Boltzmann equation in r2SCAN gives half-Heusler NbRuSb in F-43m a mean lattice thermal conductivity at 300 K by the Boltzmann equation in r2SCAN of 23.43 W/(m K) and a lattice thermal conductivity in r2SCAN at 300 K in grains of 50 nm of 10.2 W/(m K).